When a freestanding sheet of PtS$_2$ in Pbca (4-layer stack) is calculated with rev-vdW-DF2, the conduction band minimum below the vacuum level is 4.27 eV.